Calculated properties

Q: What does r2SCAN give for SmZnGa (P63/mmc)?
A: The interband imaginary permittivity ε″ at 3 eV is 11 and the interband imaginary permittivity ε″ at 5 eV is 11.

Task: estimate the r2SCAN result for ThNiSiH (No. 156).
Answer: interband imaginary permittivity ε″ at 0.5 eV 46, interband imaginary permittivity ε″ at 0.75 eV 40, interband imaginary permittivity ε″ at 1 eV 20, interband imaginary permittivity ε″ at 1.25 eV 12, interband imaginary permittivity ε″ at 1.5 eV 8.0 and interband imaginary permittivity ε″ at 2 eV 12